bare W(110) against SiOCH (modelled by methylated amorphous SiO2 with 2.8 Si-CH3 and 1.4 OH per nm²), initial uptake of tetrakis(dimethylamido)hafnium after the inhibitor bis(dimethylamino)dimethylsilane (100 Pa; a layer with a one-molecule gap in each cell wherever it stays, which leaves SiOCH with none), precursor partial pressure 10 Pa by transition-state theory on optB88-vdW//r2SCAN+rVV10 (no better than guessing on published processes) (remark: r2SCAN+rVV10 missed its lab check on sticking probabilities; first steps on ideal surfaces, not a film's selectivity; one patch of a glass that a learned potential made; the slab may have a lower form; this approach missed its lab check on selectivity; uptake on SiOCH may be too high; uptake on W(110) may be too high) => log10 of the ratio of the uptake rate on W(110) to that on SiOCH at 150 °C 0.0, log10 of the ratio of the uptake rate on W(110) to that on SiOCH at 250 °C 0.0, log10 of the ratio of the uptake rate on W(110) to that on SiOCH at 350 °C 0.0